* Au$_3$ScO$_6$ (P$\bar{1}$): r2SCAN isochoric specific heat at 298 K 0.258 J/(g K)
* WO$_2$F$_2$ (tungsten difluoride dioxide) (Cmcm): r2SCAN+rVV10 isochoric specific heat at 298 K 0.366 J/(g K)
* NiV(BO$_3$)$_2$ (P$\bar{1}$): r2SCAN+U isochoric specific heat at 298 K 0.672 J/(g K)
* Ba3SrMg2Si4O14 (Cm): r2SCAN isochoric specific heat at 298 K 0.478 J/(g K)
* EuCuSF (P4/nmm): r2SCAN isochoric specific heat at 298 K 0.349 J/(g K)
* ordered Sr$_{3.5}$Ca$_{0.5}$PdO$_6$ (R32): r2SCAN isochoric specific heat at 298 K 0.432 J/(g K)
* Cs$_2$NaMoBr$_6$ (Fm$\bar{3}$m): r2SCAN+U+rVV10 isochoric specific heat at 298 K 0.281 J/(g K)
* CuAlSnSe$_4$ (I$\bar{4}$): r2SCAN+rVV10 isochoric specific heat at 298 K 0.311 J/(g K)
* KScHBP$_2$O$_9$ (P$\bar{1}$): r2SCAN isochoric specific heat at 298 K 0.749 J/(g K)
* Ag2HgSiSeS3 (Cm): r2SCAN isochoric specific heat at 298 K 0.293 J/(g K)
* monoclinic U<sub>2</sub>FeS<sub>5</sub> (No. 15): r2SCAN isochoric specific heat at 298 K 0.267 J/(g K)
* Ni$_2$ScTaO$_6$ (R3): r2SCAN+U isochoric specific heat at 298 K 0.436 J/(g K)